Calculations on a free-standing (-111) film of 5 cation layers cut from monoclinic (P21/c) ZrO2 (2×1 cell, bare) with r²SCAN+rVV10 (remark: not checked against measurements) yield an in-plane surface stress τ in the direction of the 13.52 Å cell vector (positive in tension) of 3.62 N/m, a surface stress perpendicular to the 13.52 Å cell edge (tensile positive) of 2.20 N/m and a magnitude of the surface shear stress along the 13.52 Å cell edge of 0.17 N/m.